Calculated properties

second transition state in the aqueous cleavage of the Si-C bond of SiF3-CH2F (a cluster model of a low-k film, as made or after a plasma) by water, 3 further explicit waters, in pure water, associative path; at this point: Si-C breaks and H transfer
functional: ωB97M-V/SMD//B3LYP-D4
Wiberg index of the scissile Si–C bond to the leaving group: 0.37
IAO charge on the central Si atom: 1.98 e
net atomic charge of the leaving C from IAO population analysis: -0.33 e

amorphous In-Ga mixed oxide with a molar In-to-Ga ratio of 1:1, O atom (bonded to 1 In and 2 Ga; 2.63 Å from the defect) at an O vacancy holding one H (charge +1; as H on metal; the missing O was bonded to 3 In and 1 Ga; nearest metals Ga at 1.9 Å, In at 2.3 Å, In at 2.6 Å, In at 2.7 Å and Ga at 3.6 Å)
functional: r2SCAN
remark: not checked against measurements; a learned potential made the glass; without the cell's charged background, about 0.2 eV higher per unit of positive charge; with the core hole its sign may differ
O 1s binding energy shift without final-state effects, relative to the O average in the defect-free film: 0.86 eV
O 1s binding energy shift in the initial-state approximation, relative to the same atom without the defect: 0.42 eV

single H adatom on 1L-MoSe2
functional: HSE06+D3(BJ)//r²SCAN+rVV10
remark: not checked against measurements
energy of adsorption from the free atom (negative for stable adsorption): -1.098 eV

a free-standing (001) film of 6 cation layers cut from polar orthorhombic (Pca21) ZrO2, polar axis c, with 1 HCl taken up on each face per 27 Å² cell, faces named by its polarization as cut
functional: r²SCAN+rVV10
remark: not checked against measurements; the film left that phase as it relaxed, and what it became depends on the search
surface excess stress per side of the slab, parallel to the 5.06 Å cell axis (negative if compressive): -1.31 N/m
excess stress per surface transverse to the 5.06 Å cell edge (positive values tensile): -0.63 N/m
magnitude of the excess shear stress per face along the 5.06 Å cell edge: 1.31 N/m

monoclinic hafnium dioxide, Al_Hf-Li_i pair, charge 0, atom: Li with 5 O at 1.89 to 2.07 Å, 1 Al at 2.37 Å and 1 Hf at 2.72 Å, part of the defect
functional: r²SCAN ΔSCF
remark: such values missed their lab check, which had only other elements
Li 1s XPS chemical shift vs. Li on the Hf site (q = -3): 0.52 eV
Li 1s initial-state CLS vs. Li_Hf (q = -3): 1.13 eV
final-state screening term in ΔEB(Li 1s) relative to Li_Hf(q = -3): -0.61 eV

gas-phase ligand-exchange reaction Sn(CH3)4 + AlCl3 → Sn(CH3)3Cl + Al(CH3)Cl2
functional: ωB97M-V//ωB97X-D3(BJ)
Eckart-barrier tunneling enhancement factor at the highest saddle point at 100 °C: 1
Eckart-barrier tunneling enhancement factor at the highest saddle point at 200 °C: 1
Eckart-barrier tunneling enhancement factor at the highest saddle point at 300 °C: 1
Eckart-barrier tunneling enhancement factor at the highest saddle point at 400 °C: 1

magnesia (Fm-3m), tensile axis ∥ [100], all other σij = 0
functional: r2SCAN
remark: past the first instability in r2SCAN
interatomic distance of the most elongated Mg-O neighbor pair at 10% strain in tension: 2.307 angstrom

Ir–F bond scission of IrF* to Ir* + F* over Ir(100)
functional: rev-vdW-DF2
d(Ir–F) at the transition state for the bond being cleaved: 2.73 angstrom
ν_imag of the transition state (magnitude, slab frozen): 108 cm-1
net Bader charge of the adsorbate at the transition state: -0.57 e
change in forward activation energy on including zero-point energy: -0.02 eV

ferroelectric lithium metatantalate, Sc_Ta defect
functional: r2SCAN
remark: this charge state isn't settled
m_loc(Sc), q = +1, PAW-sphere projection: -0.01 Bohr magnetons

bixbyite In2O3 (Ia-3), Mn on In's site, on the In site with 6 O neighbours at a mean 2.19 Å, net spin 3 μB at charge +1 and 4 μB at charge 0, in a metastable form at charge +1
functional: r2SCAN
remark: such values missed their lab check
relaxation energy in charge state +1, from the equilibrium geometry of charge state 0: 1.10 eV
SHR in charge state +1, from the geometry of charge state 0: 24
effective phonon frequency ħΩ for charge state +1 in the +1/0 configuration coordinate diagram: 42 meV
effective phonon frequency ħΩ for charge state 0 in the +1/0 configuration coordinate diagram: 36 meV

the reaction ZrCp2Cl2* + Al(C2H5)2* → ZrCp2Cl* + Al(C2H5)2Cl* on Al-terminated D023-ZrAl3(110)
functional: harmonic transition-state theory on RPBE//rev-vdW-DF2
remark: only an estimate, as no saddle converged; a reactant or product has no intact minimum
log10 kb (s⁻¹ per site, unit coverages) at 300 °C: 3.3

the product complex of the gas-phase protolysis Hf(N(CH3)2)3Cp + HI → Hf(N(CH3)2)2CpI + HN(CH3)2, singlet
functional: r²SCAN-D4//ωB97X-D3(BJ)
remark: not checked against measurements
enthalpy relative to the separated reactants at 298 K: -133.5 kJ/mol

BN (F-43m), Si on B's site next to a vacancy of N, in its lowest form at each charge
functional: DD-r²SCAN
remark: not checked against measurements
defect relaxation volume in charge state +1 at EF = E_VBM: 3.7 Å³
ΔV_rel (q = +1, EF = EC): 4.3 Å³
lower bound over defect orientations of the formation energy change per unit tensile biaxial strain in the (001) plane, charge +1, Fermi level at VBM: -214 meV/%
maximum dE_f/dε over defect orientations for biaxial tensile strain in the (001) plane, q = +1, EF at the VBM: -118 meV/%
minimum ∂E_form/∂ε over orientations, uniaxial tension along [110] with lateral relaxation, charge state +1, Fermi level at Ev: -187 meV/%
max. dE_f/dε over orientations (uniaxial stress ∥ [110], tensile ε > 0, q = +1, EF = E_VBM): 19 meV/%

the aqueous cleavage of the Zr-O bond of ZrF3-OZr(OH)3 (a cluster model of ZrO2) by H2O2 (keeping its O-O bond), 3 further explicit waters, etchant at 1 mol/L, a path on which the metal first binds the new group
functional: ωB97M-V/C-PCM//B3LYP-D4
remark: this method missed its lab check; the change with temperature is unreliable; the metal has fewer neighbors than in many solids, so may react far more easily than its film; the metal may hold too few waters; ωB97M-V's barriers on metals are below measured ones; forms with a further bridge, which can be much lower, were left out
log10 of the reaction rate per bond in 1/s from the Eyring equation at 80 °C with 1 M etchant: 3.1

decomposition of surface-bound O3 to surface-bound O2 and O on Ru(0001) with 2.0 coadsorbed CH2CHCHCH2 per nm², slab area 1.02 × 10⁻¹⁴ cm² per cell
functional: r²SCAN+rVV10//rev-vdW-DF2
remark: the same calculation in rev-vdW-DF2 missed its lab check on clean surfaces' barriers; an adsorbed state may be short-lived; no saddle, as the path falls straight to the products; a reactant or product has no intact minimum; further bonds break past the saddle
E_max(proposed path) − E(separately adsorbed products): 3.07 eV

Ti2AlN (P63/mmc), In migration by the vacancy mechanism, on Al's site, paired with a vacancy of Al
functional: RPBE on r²SCAN geometries
remark: the same calculation in r2SCAN missed its lab check
extrinsic diffusion activation energy (fixed vacancy concentration): 0.55 eV

tetragonal BaTiO3 (P4mm), Ir on Ba's site
functional: DD-RSH-CAM
remark: the perfect host is probably unstable at 0 K; this charge state isn't settled
shortest Ir–O separation, defect charge +2: 1.90 angstrom
Ir displacement from the ideal lattice site, charge state +2: 1.04 angstrom
shortest Ir–O separation, defect charge +1: 1.91 angstrom
Ir displacement from the ideal lattice site, charge state +1: 1.05 angstrom
shortest Ir–O separation, defect charge 0: 1.96 angstrom
Ir displacement from the ideal lattice site, charge state 0: 1.54 angstrom

Ga2O3 in the amorphous phase, O atom (bonded to 3 Ga; 3.30 Å from the defect) at an O vacancy (charge 0; the missing O was bonded to 4 Ga; nearest metals Ga at 1.2 Å, Ga at 1.7 Å, Ga at 2.2 Å, Ga at 2.5 Å and Ga at 3.5 Å)
functional: r2SCAN
remark: such values missed their lab check; a learned potential made the glass
¹⁷O quadrupolar coupling constant C_Q: 5.41 MHz
EFG asymmetry parameter η: 0.49

hafnium metal (P63/mmc), vacancy-mediated antimony diffusion, Hf-site substitutional–vacancy pair, vacancy also on the Hf site
functional: RPBE on r²SCAN geometries
remark: the same calculation in r2SCAN missed its lab check on differences between solutes
activation energy for diffusion including vacancy formation, thermal equilibrium vacancies: 2.92 eV
extrinsic diffusion activation energy (fixed vacancy concentration): 0.68 eV

amorphous In-Ga mixed oxide with a molar In-to-Ga ratio of 1:5, O atom (bonded to 1 In and 2 Ga; 3.64 Å from the defect) (the lower in coupling of 2 such) at interstitial H (charge -1; as a hydroxyl; nearest metals Ga at 2.2 Å, In at 2.6 Å, Ga at 2.8 Å, Ga at 2.8 Å and Ga at 3.1 Å)
functional: LAK on r²SCAN geometries
remark: such values missed their lab check; a learned potential made the glass; metals trap two of the electrons, and in HSE06 such forms are almost never as stable as charge +1; includes a lasting rearrangement of the glass
¹⁷O quadrupolar coupling constant C_Q: 3.57 MHz

uncoated wurtzite-phase ZnO (10-10), ordered monolayer of the carboxylic acid C5H10O2 (R-COOH → RCOO* + H*, R = butyl, H* on a surface anion), molecular coverage 2.98 nm⁻², 1 per periodic cell
functional: BEEF-vdW on rev-vdW-DF2 geometries
remark: this kind of calculation missed its lab check; such changes were mostly too negative
change in work function after coating, taken as the vacuum-level step with band bending neglected: -0.73 eV

isolated Sb adatom at the A-type step (square microfacet) of Au(111)
functional: transition-state theory on RPBE with r²SCAN+rVV10's prefactor
remark: the same calculation in r2SCAN+rVV10 missed its lab check on barriers
terrace site-to-site jump frequency per path at 25 °C: 2.1e+10 s⁻¹
terrace site-to-site jump frequency per path at 100 °C: 5.5e+10 s⁻¹

Ge(111) whose top-layer Ge atoms each carry one H, etch step (*Ge)3Ge(CH3) + HCl(g) → (*Ge)2GeCl(CH3) + *GeH (HCl breaking the Ge-Ge back bond), periodic surface cell, 1.25 nm² in area
functional: transition-state theory on r²SCAN+rVV10
remark: this method missed its lab check on barriers; a lower path may exist
log10 of the rate in s⁻¹ at which a free site reacts over the barrier with the gas at 1 Torr, 25 °C: -23.8
log10 of the rate in s⁻¹ at which a free site reacts over the barrier with the gas at 1 Torr, 250 °C: -12.4
log10 of the rate in s⁻¹ at which a free site reacts over the barrier with the gas at 1 Torr, 600 °C: -6.2
log10 of the unimolecular rate constant in s⁻¹ at 25 °C, adsorbed state to transition state: -17.1

wurtzite gallium(III) nitride, Si_Ga-Zn_Ga pair, most stable geometry for each charge state
functional: DD-r²SCAN
remark: not checked against measurements
defect relaxation volume for q = 0: -3.7 Å³
dE_f/dε for biaxial strain in the (001) plane, tension positive, q = 0: 70 meV/%
strain derivative of the defect formation energy for uniaxial stress along [100] (tensile strain positive), charge state 0, minimum over defect orientations: 15 meV/%
strain sensitivity of the defect formation energy under [100] uniaxial tensile stress, signed maximum over orientations (q = 0): 28 meV/%

H-covered 3C-SiC(001)-2×1, neutral B atom on Si's site, 1.52 nm² cell
functional: rev-vdW-DF2//r²SCAN+rVV10
remark: r2SCAN+rVV10 missed its lab check; a carrier lies partly on the slab's underside; includes a rearrangement of the surface; may include the trapping of the dopant's carrier
E(layer 3, under a dimer row) − E(layer 9): 0.10 eV

solid Cu2(C7H12N3)2 (C7H12N3 has SMILES C1CN=C2[N-]CCCN2C1), P21/c phase, molecular solid, 2 formula units in each primitive cell
functional: r²SCAN-D4//rev-vdW-DF2
remark: the same calculation in rev-vdW-DF2 missed its lab check on differences between like compounds; melting and decomposition are ignored; this method overstates metal-organics' vapor pressures, on average over tenfold
log10 of the vapor pressure in Pa at 250 °C: 0.4

wurtzite aluminium nitride, Hf_Al-Hf_Al pair, charge +1, spin 1/2, about Cs symmetry, nucleus: N with 3 Al at 1.88 to 1.89 Å and 1 Hf at 2.08 Å, 2.08 Å from the atom with the most spin, mean of 2 alike
functional: r²SCAN on HSE06 geometries
remark: in a test radical the isotropic part was over 25% off the all-electron value
¹⁴N isotropic hyperfine coupling constant: 9.19 MHz
¹⁴N anisotropic hyperfine constant b (A∥ = a + 2b): 1.59 MHz

gas-phase protolysis Co(EtCp)2 + HCl → Co(EtCp)Cl + EtCpH, EtCpH: 1-ethylcyclopentadiene
functional: PW6B95-D3(BJ)//ωB97X-D3(BJ)
remark: the same calculation in ωB97M-V missed its lab check on transition metals' reaction enthalpies
enthalpy of reaction at 298 K: 11.5 kJ/mol

SiO2 (amorphous, surface OH: 4.1 nm⁻²), band of the O-C stretch of CH3 bonded to O (3 modes per cell) at the reacting site after the step O-H* + Si(nPr)(OMe)3 → O-Si(nPr)(OMe)2* + MeOH, computational cell 1.5 nm² in area
functional: PBEsol
remark: not checked against measurements; one small patch, and a learned potential made the glass; another conformer than in r2SCAN+rVV10; the product may have lower forms; rough, from few k-points
in-plane IR intensity per cell (x + y): 520 km/mol

F-terminated m-HfO2(-111) (18.3 F nm⁻²), reaction Hf(hfac)* + 3 F* → Hf vacancy + HfF3(hfac)(g) at a top Hf atom (originally bonded to 6 F; already out on the surface, 6.3 Å from its lattice site), reconstructed surface, 1.31 nm² cell
functional: RPBE//r²SCAN+rVV10
remark: not checked against measurements; the surface has many rebuilt forms, and lower ones may exist; the surface is metastable, as it has a lower form
energy cost of releasing the etch product from the surface into the gas phase: -0.30 eV

reaction H2* → 2 H* on Si-terminated IrSi(011) (axes b < a < c) precovered with 7.6 Si per nm², slab area 1.57 × 10⁻¹⁴ cm² per cell
functional: harmonic transition-state theory on rev-vdW-DF2
remark: this method missed its lab check on clean surfaces' barriers
base-10 logarithm of the forward reaction rate constant in s⁻¹ at 200 °C: 7.2
base-10 logarithm of the forward reaction rate constant in s⁻¹ at 300 °C: 7.6
base-10 logarithm of the forward reaction rate constant in s⁻¹ at 400 °C: 7.9
log10 kb (s⁻¹ per site, unit coverages) at 300 °C: 3.0
reactive sticking coefficient at 300 °C (log10): -3.9

HF-mediated In–As bond scission in the InAs model cluster In(OH)2(H2O)-AsH2 in water, 1 more explicit water molecule(s), etchant 1 M, mechanism in which the metal first takes up the new group
functional: r²SCAN-D4/SMD//B3LYP-D4
remark: this method missed its lab check; the metal has fewer neighbors than in many solids, so may react far more easily than its film; the metal may hold too few waters; ωB97M-V's barriers on metals are below measured ones
Gibbs free energy of activation ΔG‡ at 25 °C for the greatest climb from the reactants or any previously reached minimum: 93.2 kJ/mol
log10 of the reaction rate per bond in 1/s from the Eyring equation at 25 °C with 1 M etchant: -3.5